Crystal, Space group, System, Method, Remark, Result
a-InGaZnO (In:Ga:Zn = 4:2:3), -, "Ga atom (bonded to 4 O; 2.82 Å from the defect) at interstitial H (charge +1; as a hydroxyl; nearest metals Ga at 2.3 Å, Zn at 2.4 Å, Ga at 2.8 Å, In at 3.1 Å and Zn at 3.2 Å)", LAK on r2SCAN geometries, such values missed their lab check; a learned potential made the glass, nuclear quadrupole coupling constant C_Q of ⁷¹Ga 18.1 MHz
Al adatom on the Al/Lu-terminated L1_2 Al3Lu(111) surface, -, ideal cut, RPBE, not checked against measurements; this ideal face wouldn't be stable in equilibrium, 300 °C effective formation energy referred to the bulk crystal at stoichiometry -0.12 eV
Ge dangling bond (backed by two Si and one Ge) with added H near the interface of SiO2 on relaxed Si0.75Ge0.25(001), -, 0.9 Å into the Si0.75Ge0.25 from interface 1, HSE, one site in one model; a lower structure may be missing; this method missed its lab check, "binding energy of H relative to a free H atom (positive if bound), charge state 0 before and after binding 3.26 eV; Eb vs. free H atom (EF = EV of Si0.75Ge0.25, positive when bound) 3.26 eV; binding energy with respect to free atomic hydrogen for a mid-gap Fermi level in Si0.75Ge0.25 (positive means favourable) 3.24 eV; Eb vs. free H atom (EF = Ec of Si0.75Ge0.25, > 0 if bound) 2.74 eV"
bare monoclinic-phase ZrO2 (-111) substrate, -, "surface O atom (bonded to 3 Zr, and to Hf of the adsorbate; 0.4 Å below the adsorbate-free surface's top heavy atom) beside intact adsorbed Hf(NEtMe)4, coverage 0.75 per nm²", r2SCAN+rVV10, -, shortest O–Zr bond length 2.20 Å; longest O-Zr bond distance 2.36 Å; O–Hf bond length to the adsorbate 2.37 Å
3C-SiC, No. 216, "hydrogen interstitial, charge -1, no free-carrier scattering, 1e20 defects/cm³", HSE06 (partly with r2SCAN force constants) + T-matrix and Boltzmann transport, the same calculation in r2SCAN missed its lab check on dopants that give free carriers; the defect's scattering is probably a little low, mean phonon scattering rate at 2 THz due solely to defect-induced IFC changes 0.064 ns⁻¹; mean phonon scattering rate at 3 THz due solely to defect-induced IFC changes 0.36 ns⁻¹; mean phonon scattering rate at 4 THz due solely to defect-induced IFC changes 1.4 ns⁻¹; mean phonon scattering rate at 6 THz due solely to defect-induced IFC changes 24 ns⁻¹; mean phonon scattering rate at 8 THz due solely to defect-induced IFC changes 130 ns⁻¹; mean phonon scattering rate at 12 THz due solely to defect-induced IFC changes 44 ns⁻¹
a-InGaZnO (In:Ga:Zn = 2:1:2), -, "O atom (of a hydroxyl; neighbours Ga at 2.04 Å (which has 5 O), Ga at 2.07 Å (5 O), Zn at 2.13 Å (5 O); H at 0.974 Å; 0.97 Å from the defect) at interstitial H (charge +1; as a hydroxyl; nearest metals Ga at 2.3 Å, Zn at 2.4 Å, Ga at 2.5 Å, Ga at 2.9 Å and In at 3.3 Å), 1 eV broadening, energy scale calibrated to ZnO's measured peak", r2SCAN with half a core hole, such values missed their lab check; a learned potential made the glass; includes a lasting rearrangement of the glass, rising-edge energy at 0.25 Mb in the O K-edge absorption spectrum 534.55 eV; intensity-weighted mean energy of the O K-edge absorption (528–548 eV) 540.31 eV; position of the 1st of 3 absorption peaks at the O K edge 536.6 eV; O K-edge absorption peak energy (2nd of 3 peaks) 540.1 eV; hν at O K-edge XAS peak 3 of 3 544.2 eV
gas-phase dissociative ionization e⁻ + Mo(EtCp)(CO)(NO) → Mo(EtCp)(NO) + CO⁺ + 2 e⁻, -, -, PBE0-D3(BJ)//ωB97X-D3(BJ), not checked against measurements; the double hybrid and the other functionals disagree; a ground state's spin is unsure, thermodynamic threshold energy at 0 K 16.16 eV
"HfO2 in the tetragonal P42/nmc structure with Mg replacing 3.12% of the cations, charge-balanced by vacancies on 1.56% of the O sites", -, "stress-free, one quasi-random Hf31MgO63 cell", HSE, "not checked against measurements; the tetragonal cell is distorted, and is tetragonal only on average", shortest pseudocubic lattice parameter 5.064 Å; middle pseudocubic lattice parameter 5.072 Å; largest of the three pseudocubic cell lengths 5.179 Å
a-InGaZnO (In:Ga:Zn = 1:2:1), -, "In atom (bonded to 5 O; 3.45 Å from the defect) at interstitial H (charge -1; as H on metal; nearest metals Zn at 1.7 Å, Ga at 1.9 Å, Zn at 2.6 Å, Ga at 2.9 Å and In at 3.0 Å)", LAK on r2SCAN geometries, "such values missed their lab check, which had only other elements; a learned potential made the glass; usually not the lowest form at this charge; includes a lasting rearrangement of the glass; the sign means little, as η is near 1", indium-115 quadrupolar coupling C_Q -101 MHz
diamond cubic Si, Fd-3m, "interstitial Na, charge +1, no free-carrier scattering, 1e20 defects/cm³", PBEsol (partly with r2SCAN force constants) + T-matrix and Boltzmann transport, the same calculation in r2SCAN missed its lab check on dopants that give free carriers, decrease in the lattice contribution to the thermal conductivity at 300 K 28 %; added lattice thermal resistivity Δ(1/κL) at 300 K 3.0 m K/kW
the aqueous cleavage of the Si-H bond of SiH(SiH3)2-H (a cluster model of silicon) by OH⁻, -, "6 further explicit waters, etchant at 1 mol/L, associative path", LC-ωPBE-D3(BJ)/SMD//B3LYP-D4, this method missed its lab check, "ΔG‡(25 °C, largest rise from reactants or any earlier minimum) 68.9 kJ/mol; log10(k_Eyring/s⁻¹) per bond at 25 °C with 1 mol/L etchant 0.7"
the gas-phase dissociative electron attachment e⁻ + B(NMe2) → B⁻ + NMe2, -, -, CCSD(T)//ωB97X-D3(BJ), not checked against measurements, thermodynamic threshold energy at 0 K 4.88 eV
aqueous equilibrium [Mg(H2O)6]²⁺ + C2H4O7P2⁴⁻ ⇌ [Mg(C2H4O7P2)(H2O)4]²⁻ + 2 H2O, -, "ligand, in any protonation state: 1-hydroxyethane-1,1-diphosphonate", ωB97M-V/SMD//B3LYP-D4 with no outer waters, this method missed its lab check; the method's mean absolute error on like measurements is 8.1 log units, binding constant expressed as log10 K at 25 °C 25.3; standard reaction free energy ΔG° at 25 °C -144.4 kJ/mol
InGaZnO4 in the amorphous phase, -, "Zn atom (bonded to 4 O; 3.42 Å from the defect) at an O vacancy holding one H (charge +1; as H on metal; the missing O was bonded to 2 In and 1 Zn; nearest metals In at 2.1 Å, In at 2.1 Å, Zn at 2.3 Å, Ga at 2.9 Å and Zn at 3.1 Å)", LAK on r2SCAN geometries, such values missed their lab check; a learned potential made the glass; the structure isn't a minimum in HSE06, ⁶⁷Zn NQCC (C_Q) 17.5 MHz
beta-Ga2O3, -, "nitrogen substituting for oxygen, charge +2, spin 1/2, on the O site with 3 Ga at a mean 1.91 Å, about C1 symmetry, nucleus: O with 3 Ga at 1.83 to 1.95 Å, 2.65 Å from the atom with the most spin", PBEsol on HSE06 geometries, -, a_iso(¹⁷O) -4.73 MHz; A_dip(¹⁷O) (A∥ = A_iso + 2A_dip) -4.62 MHz; e²qQ/h for ¹⁷O 4.97 MHz; site spin magnetisation (Voronoi-cell integration) 0.028 electrons
tetragonal (P42/nmc) Hf0.5Zr0.5O2 with Sc on 6.25% of the cation sites and compensating vacancies on 1.56% of the O sites, -, "clamped to the polar phase's (111) plane at 0% biaxial strain, in its own lowest orientation, one quasi-random Hf15Zr15Sc2O63 cell", r2SCAN+rVV10, -, ECN of Sc 6.3; mean Sc bond length 2.148 Å; ECN of Hf 6.6; mean Hf bond length 2.134 Å; ECN of Zr 6.7; mean Zr bond length 2.158 Å
molybdenum silicide (Mo3Si), No. 223, "substrate-free layer, 0.43 nm thick, parallel to the (110) plane, 5 atomic layers, both faces Si-terminated", PBEsol on rescaled r2SCAN geometries, not checked against measurements, "formation energy per atom relative to the bulk compound at 0 K (chemical potential of excess atoms taken from silicon in the diamond structure) 0.730 eV per atom; nominal-area surface energy γ (0 K, excess atoms at the chemical potential of bulk Si in the diamond structure) 1.75 J m⁻²"
wurtzite-structure GaN containing 25 at.% strontium and 25 at.% tin relative to total cations, -, "stress-free, one quasi-random Ga24Sr12Sn12N48 cell, uniform polarization reversal through the layered hexagonal structure", HSE06 on r2SCAN+rVV10 geometries, "not checked against measurements; a structure has almost no gap, so the k-mesh may be too coarse; an electronic state is unsure", ΔEsw (switching barrier) 289.4 meV per formula unit
bare ruthenium(0001), -, "reaction Hf(NO3)4 → HfN4O12* (with its ring open) at a full inhibitor layer of acetic acid (bound by AcOH → C2H3O2* + ½ H2; 7.6 per nm²), less one molecule per cell,, 1.57 nm² cell", r2SCAN+rVV10, not checked against measurements, "final-state energy with products adsorbed, relative to reactants at infinite separation -2.40 eV"
SiO2/Si(001) (model 2), -, "Si dangling bond (backed by three Si, a centre of the Pb family) near the interface, 1.2 Å into the Si from interface 2, total charge 0, reaction: Si-H + H2O → Si-OH + H2", RPBE, one path at one site in one model; not checked against measurements, ΔE = E_final − E_initial -0.30 eV
"detachment of acac from SiH2 in SiH2OC(CH3)(CHC(CH3)(O))* on Ir(111), with both fragments remaining adsorbed", -, acac: acetylacetonate, rev-vdW-DF2, not checked against measurements; a pose with a barely broken bond is lower, ΔrE for separately adsorbed species 0.15 eV
monoclinic (P21/c) Hf0.5Zr0.5O2 with La on 6.25% of the cation sites and compensating vacancies on 1.56% of the O sites, -, "clamped to the polar phase's (001) plane at 0% biaxial strain, in its own lowest orientation, one quasi-random Hf15Zr15La2O63 cell", HSE06 on r2SCAN+rVV10 geometries, not checked against measurements, "highest occupied energy level vs. that of the ferroelectric Pca2_1 film, aligned on the anions -0.03 eV; CBM position referenced to the CBM of the polar Pca21 film, using anion alignment 0.03 eV"
amorphous Al2O3 between Pt(111) electrodes, -, Al atom (bonded to 3 O at 1.80 to 1.86 Å and 2 Pt at 2.45 to 2.83 Å; 2.2 Å into the amorphous Al2O3 from the electrode's outer plane) in a stack, PBEsol ΔSCF on r2SCAN geometries, atoms' shifts narrowly missed their lab check; one small model of the interface; the shift's zero is unsure by a few tenths of an eV; the frozen core made Al's shifts 12% off in test molecules, Al 2p binding energy shift relative to the average in amorphous Al2O3 at 3 to 5.5 Å from the metal -0.23 eV; initial-state term of ΔEB(Al 2p) relative to the mean EB at 3–5.5 Å from the metal in the a-Al2O3 0.43 eV; screening contribution to the Al 2p binding energy shift relative to the average at 3–5.5 Å from the metal in amorphous Al2O3 -0.66 eV
Si–C bond-breaking reaction of Si(OH)3-CH2Si(OH)3 (a cluster modeling SiC or SiCO) with OH⁻ in water, -, "3 further explicit waters, etchant at 1 mol/L, associative path", ωB97M-V/SMD//B3LYP-D4, this method missed its lab check, "ΔG‡(25 °C, largest rise from reactants or any earlier minimum) 97.7 kJ/mol; log10(k_Eyring/s⁻¹) per bond at 25 °C with 1 mol/L etchant -4.3; Eyring log(k2/M⁻¹ s⁻¹) per bond at 25 °C and infinite dilution -2.6"